Computed values

A Zn atom (in C2H5OZn; bonded to O, and to 2 O of the surface) of the adsorbed product of the step O-ZnEt* + N2O → O-Zn(OEt)* + N2 (earlier: ZnEt2 binds at O-H and loses Et as C2H6) on hydroxyl-covered wurtzite-type ZnO(0001) bearing 5.6 bridge-bonded OH groups per square nanometer (θ = 0.92 nm⁻²) was studied in r²SCAN ΔSCF on r²SCAN+rVV10 geometries (remark: its lab check passed, but had no case like this; the slab has an unscreened polarization field; the slab's own field lowers the top's lines by roughly 0.2 eV against the substrate's; the product may have lower forms), where its Zn 2p3/2 binding energy shift relative to the substrate peak equals 0.70 eV and its initial-state contribution to the Zn 2p3/2 core-level shift relative to the substrate peak equals 0.66 eV.